Calculated properties

Within r2SCAN, Zr on La's site next to a vacancy of La in hexagonal La2O3 in P-3m1 (charge -2) is found to have a q<sub>Bader</sub>(O) averaged over 2 atoms 4.7 Å from the defect center of -1.42 e, a Bader effective charge of an individual La atom at a distance of 5.0 Å from the defect center of 2.10 e, a Bader effective charge of an individual La atom at a distance of 5.9 Å from the defect center of 2.07 e and a Bader effective charge of an individual La atom at a distance of 7.0 Å from the defect center of 2.07 e.
A C atom (in C5H7NiO2; bonded to O and 2 C; one of 2 alike) of the adsorbed product of the step O-H* + Ni(acac)2 → O-Ni(acac)* + Hacac on α-cristobalite SiO2(101) with 4.9 single silanols per nm² (coverage 0.61 per nm²) was studied in PBEsol ΔSCF on r2SCAN+rVV10 geometries (remark: its lab check passed, but had no case like this; the product may have lower forms), where its BE(C 1s) relative to E<sub>vac</sub> of the surface prior to adsorption (single-line experimental calibration) equals 292.50 eV.
the reaction Ru(Me-amd)2(CO)2(g) + 1/2 CH3OH(g) → Ru(s) + 4 HCN(g) + 5/2 CO(g) + 4 CH4(g) (Me-amd: N,N'-dimethylacetamidinate) was studied in CCSD(T) with measured sublimation enthalpies, where its reaction enthalpy ΔH at T = 298 K equals 3.19 eV.
Within rev-vdW-DF2, the reaction Ni(CH2CHCH2)2* → Ni(CH2CHCH2)(CH2CHCH)* + H* on Ni/Si-terminated NiSi(111) precovered with 5.2 CH3 per nm² (1.16 nm² cell) (remark: this method missed its lab check on clean surfaces' barriers; the surface itself rearranges; the layer rearranges into a higher form than its reference, and a lower one may exist) is found to have an intrinsic activation energy of the surface step, from the adsorbed reactant of 1.42 eV and a TS energy vs. gas-phase reactant of 0.94 eV.
Within DD-PBE0 on HSE06 geometries, a Zr–F defect pair (Zr<sub>Hf</sub>–F<sub>O</sub>) in polar orthorhombic HfO<sub>2</sub> in Pca2<sub>1</sub> (charge 0, spin 1/2, on the O site with 3 Hf at a mean 2.10 Å, about C1 symmetry, nucleus: Zr with 6 O at 2.10 to 2.38 Å and 1 F at 2.21 Å, part of the defect and with the most spin) (remark: the electron may be partly the host's own) is found to have a net spin within the atom's Voronoi cell of 0.499 electrons.
Within r2SCAN, Sn substituting for Si at the coincidence interface of Si-terminated CoSi2(111) with Ru(0001) (most stable site, one solute atom per 0.86 nm², matched at 7:13 surface cells, rotated by 5.2°, Ru strained by 2% and 2%) (remark: an idealized interface, with no sites tried inside the Ru) is found to have a distance from the Sn solute to the nearest Co atom of 2.47 Å, a distance from the Sn solute to the nearest Si atom of 2.69 Å, a Bader charge of the Sn solute of 0.57 e and a Voronoi atomic volume of segregated Sn of 15.7 Å^3.
the reaction AlH3(N(CH3)3)* → AlH3* + N(CH3)3* on Al-terminated RuAl(100) precovered with 2.5 Me-amd per nm² (1.61 nm² cell, Me-amd: N,N'-dimethylacetamidinate) was studied in harmonic transition-state theory on r2SCAN+rVV10//rev-vdW-DF2 (remark: the same calculation in rev-vdW-DF2 missed its lab check on clean surfaces' barriers; only an estimate, as no saddle converged; may be too fast, as any rise to the separated fragments isn't counted), where its log10 of the forward rate constant in s⁻¹ at 200 °C equals 7.6, its log10 of the forward rate constant in s⁻¹ at 300 °C equals 8.7 and its log10 of the forward rate constant in s⁻¹ at 400 °C equals 9.4.
Within r2SCAN-D4//ωB97X-D3(BJ) (ωB97X-V for some structures), the product-side complex on the gas-phase ligand-exchange pathway from WH<sub>2</sub>Cl<sub>3</sub> + AlH<sub>3</sub> to WH<sub>3</sub>Cl<sub>2</sub> + AlH<sub>2</sub>Cl (multiplicity: doublet) (remark: not checked against measurements; a structure keeps a stray imaginary mode; strong spin-orbit coupling is left out) is found to have an enthalpy minus the summed enthalpies of the isolated reactants, all at 298 K of -192.6 kJ/mol.